Calculated properties

- B₄P₂AsSb (space group P-4m2), -3% axial strain in the [001] direction: r2SCAN lattice constant a 3.390 Å, lattice constant c 9.316 Å, density 4.683 g/cm³, mean distance to the nearest neighbour 2.025 Å, shortest distance from B to its first shell of neighbours 1.986 Å, longest distance from B to its first shell of neighbours 2.189 Å
- RaCaPd₂O₆ (space group P3m1): r2SCAN+D3(BJ) volume 14.8 Å³ per atom
- TiTaCu (space group P4/nmm), at a pressure of 3 GPa: PBEsol (remark: without LO-TO splitting) highest zone-center phonon 267 cm⁻¹
- RbBeBr3 (space group Cmc21): PET-OMat-S (machine-learned potential) volume 34.9 Å³ per atom
- half-Heusler YNiBi, at a pressure of 8 GPa: HSE06 calculated smallest direct gap 1.549 eV
- K₃AgZn₂Se₄ (space group Cm): r2SCAN lowest optical phonon at the zone centre (negative if imaginary) 37.45 cm⁻¹, mean electronic relative permittivity 4.925, long-wavelength refractive index (mean over directions) 2.219
- In3GaP2Sb2 (space group Cm), at 2 GPa: HSE06 calculated band gap 0.48 eV
- Ba₂CaH₆ (space group P-3m1): TM calculated band gap 2.28 eV
- AgBiF4 (space group P4/mmm): SevenNet-l3i5 (machine-learned potential) elastic constant C44 9.04 GPa, Poisson's ratio (Hill average) 0.373, longitudinal speed of sound in a polycrystal 3.663 km/s, transverse speed of sound in a polycrystal 1.649 km/s, elastic Debye temperature 219.9 K
- In₂GaAl₃P₆ (space group P-4m2): PBEsol static dielectric constant 11.9
- Ba4PN (space group P2/m): MACE-MPA-0 (machine-learned potential) lowest optical phonon at the zone centre (negative if imaginary) 24.26 cm⁻¹
- ZrRu2Sn (space group Fm-3m): rev-vdW-DF2 lowest optical phonon at the zone centre (negative if imaginary) 181.9 cm⁻¹
- NTe₂O (space group P-1): r2SCAN+D3(BJ) density 5.905 g/cm³, mean distance to the nearest neighbour 2.012 Å, lattice constant a 3.289 Å, lattice constant b 9.564 Å, lattice constant c 10.82 Å, mean distance from the Te site to its first shell of neighbours 2.040 Å
- Ba₂NF (space group R-3m), (0001) biaxial strain, ε = +1.6%: vdW-DF2 energy relative to the unstrained cell 3.231 meV/atom, mean in-plane stress, positive in tension 1.436 GPa
- Pt₄NiPd₃Si₄ (space group I-42m): HSE12 volume 13.9 Å³ per atom
- Cd₅ZnS₄Se₂ (space group Pmm2): PBEsol hole mass (harmonic mean over directions) 0.239 m_e, shear modulus (Hill average) 18.61 GPa, Young's modulus (Hill average) 50.61 GPa, Poisson's ratio (Hill average) 0.360, longitudinal speed of sound in a polycrystal 4.080 km/s